Calculated properties

At the r²SCAN level, a (101) slab of TaTlS3 (Pnma) (terminated by S over Tl) shows a mean in-plane tensile surface stress of 0.3 N/m.

According to r²SCAN, a (110) slab of BeS (P42/mnm) (terminated by a half-occupied layer of Be2S2 over Be) has a mean in-plane tensile surface stress of 0.4 N/m.

According to r²SCAN, the (101) surface of BaCu2S2 (I4/mmm) (ending in half a plane of Ba over Cu) has a mean in-plane tensile surface stress of 0.1 N/m.

At the r²SCAN level, a (001) slab of Dy4B4O11F2 (C2/c) (terminated by B over O and O) (remark: 4f levels left out) shows a mean in-plane tensile surface stress of 1.9 N/m.

At the r²SCAN level, a (001) slab of Cu5Mg13Y5 (Cmcm) (terminated by a half-occupied layer of Mg over Mg and Mg) shows a mean in-plane tensile surface stress of 0.2 N/m.

At the r2SCAN+rVV10 level, the (100) surface of Zn3Sb2 (C2/m) (ending in Zn over Sb) shows a mean in-plane tensile surface stress of -0.4 N/m.

According to r2SCAN+rVV10, the (10-1) surface of C24H28B2CaN16O2 (P-1) (ending in H over H and HN) has a mean in-plane tensile surface stress of 0.1 N/m.

At the r2SCAN+rVV10 level, a (10-10) slab of K3P (P63/mmc) (terminated by a half-occupied layer of K over K2P) shows a mean in-plane tensile surface stress of 0.6 N/m.

At the r²SCAN level, a (101) slab of Rh2SrGe2 (I4/mmm) (terminated by Ge over Rh) shows a mean in-plane tensile surface stress of 0.3 N/m.

According to r²SCAN, the (100) surface of Ti3P (P42/n) (ending in Ti over P and Ti) has a mean in-plane tensile surface stress of 1.3 N/m.

According to r²SCAN, a (001) slab of Ti2ZnSrO6 (C2/c) (terminated by a half-occupied layer of O over a half-occupied layer of O, Ti, O, SrZn, O, Ti, 2 O, 2 O and Ti) has a mean in-plane tensile surface stress of 0.7 N/m.

At the r²SCAN level, a (101) slab of GaPtCa (Pnma) (terminated by Ca2Pt over Ga) shows a mean in-plane tensile surface stress of 0.6 N/m.